Calculations on Ti8Mn2CoRh5 in I4/mmm with PET-OMat-S (machine-learned potential) yield a shear modulus (Hill average) of 48.42 GPa, a Young's modulus (Hill average) of 133.1 GPa, a highest zone-centre vibration of the computed cell of 335.2 cm⁻¹, an energy of mixing from Ti4MnRh3 and Ti4MnCo3 in the P4/mmm structure of -0.372 meV/atom, a Poisson's ratio (Hill average) of 0.374 and a longitudinal speed of sound in a polycrystal of 5.579 km/s.

Calculations on triclinic SeS$_{7}$ in P1, no. 1 with rev-vdW-DF2 yield a mean distance from S to its 2 nearest neighbours of 2.131 Å.